Simulation summary

r2SCAN+rVV10 predicts that HBr on rutile SnO$_2$(110) with a fluorinated surface of 4.7 terminal and 4.7 bridging F per nm² (coverage 0.78 per nm², intact) has a net charge of the adsorbed species by Bader partitioning of 0.07 e and an E$_{vac}$(after adsorption) − E$_{vac}$(before adsorption) of -0.07 eV. r2SCAN+rVV10 on rescaled rev-vdW-DF2 geometries gives nitrogen replacing one silicon atom in the topmost atomic plane of the cobalt/silicon-terminated (100) surface of CoSi (N relaxes off the site) (remark: the same calculation in rev-vdW-DF2 missed its lab check on pure metals; the slab may have a lower magnetic state; the clean slab may be magnetic) an E$_{form}$(N_Si) with respect to NH$_3$(g) − 3/2 H$_2$(g) and solid Si of 2.98 eV. ωB97X-D3(BJ) predicts that gaseous SeF2⁻ (doublet, anion of: selenium difluoride) has a ZPE of 0.061 eV. HSE06 predicts that oxygen interstitial (O_i) in amorphous In-Ga oxide with In:Ga = 1:2 (at a site where it rests at charge 0 as a peroxide ion, with O bonded to Ga at 1.95 Å, In at 2.36 Å, and O bonded to Ga at 1.91 Å, In at 2.17 Å) (remark: a learned potential made the glass; not checked against measurements, and a related check on crystals missed; the RPA puts such levels lower in energy; one site in one model; includes a lasting rearrangement of the glass) has a (0/2-) transition level below the conduction band of 1.35 eV.